## Ra2AsI (space group R-3m, rhombohedral)
r2SCAN+D3(BJ) results
calculated smallest direct gap: 1.522 eV

## Ca2PdAl3 (space group R-3m)
hybrid DFT (HSE06) results
calculated band gap: 0.0 eV

## copper silicide (Cu3Si) (space group Pmmm, orthorhombic)
DFT (PBEsol) results
phonon-limited resistivity at 300 K: 7 μΩ cm
measured: Cu3Si (phase not stated): resistivity = 53 μΩ cm (film, 293 K)

## RuTiCN (space group P-3m1, trigonal)
PET-MAD-S 1.6 (machine-learned potential) results
volume: 10 Å³ per atom

## Zn3CdSTe3 (space group R3m, rhombohedral)
DFT (PBEsol) results
formation energy: -0.4 eV per atom

## cobalt nickel cadmium nitride (Co2NiCdN) (space group P4/mmm, tetragonal)
r2SCAN-L results
density of states within about 0.2 eV of the Fermi level: 0.712 states/eV per atom
spin polarisation near the Fermi level: -59.25 %
largest spin moment on one atom: 1.255 μB

## Sr3Se2Te (space group P-3m1, trigonal), lattice fixed to that of Ba3Se2Te
WC results
calculated smallest direct gap: 1.755 eV

## Co2AgGa2 (space group P-3m1)
hybrid DFT (HSE06) results
remark: doubtful
formation energy: 0.0 eV per atom

## MgPb3SnS5 (space group R3m), -3.6% uniaxial strain along [0001], other dimensions held
DFT (r2SCAN) results
energy relative to the unstrained cell: 9.978 meV/atom
uniaxial stress, positive in tension: -3.674 GPa

## NaIBr6 (space group R-3, rhombohedral)
DFT (PBEsol) results
volume: 32 Å³ per atom

## intermetallic RhAg4 (space group I4/m, tetragonal)
hybrid DFT (HSE06) results
bulk modulus: 113 GPa

## AlInCu2S3Se (space group P1, triclinic)
DFT (PBEsol) results
lowest optical phonon at the zone centre (negative if imaginary): 67.49 cm⁻¹